DFT results

crystal & space group & case & method & remark & result \\
\hline
ZrN (zirconium nitride) & Fm$\bar{3}$m & [111] tensile deformation with full transverse and shear relaxation & DFT (r2SCAN) & past the first instability in r2SCAN & volumetric strain at a tensile strain of 50% 35.2 % \\
Ir(111), with a quarter layer of O in fcc hollows (2×2) & - & band of the antisymmetric C-H stretch of CH2 bonded to C and Ir (one mode per cell) at the reacting site after the step Ru(EtCp)2 → C14H17Ru* + H* (Ru(EtCp)2 dissociates at a C-H bond of an ethyl's CH3), 1.0 nm² cell & DFT-PBEsol & such values missed their lab check in r2SCAN+rVV10; the product may have lower forms & harmonic frequency 2998 cm^-1 \\
reaction Co(CO)$_3$(NO)* → Co(CO)$_2$(NO)* + CO* on Si-terminated CoSi$_2$(111) precovered with 5.4 CH$_3$ per nm² & - & cell cross-section 1.12 nm^2 & harmonic transition-state theory on r2SCAN+rVV10//rev-vdW-DF2 & the same calculation in rev-vdW-DF2 missed its lab check on clean surfaces' barriers; the surface itself rearranges; any barrier to entering the layer is left out; may be too fast, as any rise to the separated fragments isn't counted & log10 of the unblocked reaction probability per gas-surface encounter at 300 °C (no blocking by the layer) -4.1 \\
gas-phase formation of ScH$_3$ and HCl from ScH$_2$Cl and H$_2$ by protonolysis & - & - & collision-limit rate theory on r2SCAN-D4//ωB97X-D3(BJ) & the same calculation in ωB97M-V missed its lab check on rates; no saddle was found, and the real rate may be far lower & log10 of the upper-bound bimolecular rate constant in cm³/(molecule·s) at 100 °C (high-pressure limit) -41.1; log10 of the upper-bound bimolecular rate constant in cm³/(molecule·s) at 200 °C (high-pressure limit) -34.2; log10 of the upper-bound bimolecular rate constant in cm³/(molecule·s) at 300 °C (high-pressure limit) -29.8; log10 of the upper-bound bimolecular rate constant in cm³/(molecule·s) at 400 °C (high-pressure limit) -26.7 \\